## Ga<sub>2</sub>Al<sub>2</sub>As<sub>3</sub>P [No. 42]
PW91 results
GaAlAs<sub>2</sub>–GaAlP<sub>2</sub> mixing energy (P-4m2 endmembers as reference): 3.782 meV atom⁻¹

## Ga<sub>2</sub>Al<sub>2</sub>AsP<sub>3</sub> [No. 42]
HSE06+D4 results
remark: doubtful: it includes the strain energy of another functional's geometry
GaAlAs<sub>2</sub>–GaAlP<sub>2</sub> mixing energy (P-4m2 endmembers as reference): 3.407 meV atom⁻¹